r²SCAN shifted to the HSE06 gap gives Ca3Ga3TaSi2O14 (space group P321) a n$_∞$ of 1.78, an electronic contribution to the dielectric constant of 3.15, a n(589 nm) of 1.80, a long-wavelength birefringence of 0.043, a birefringence value (Δn) at λ = 589 nm of 0.047 and an Abbe number (ν$_d$) of 50.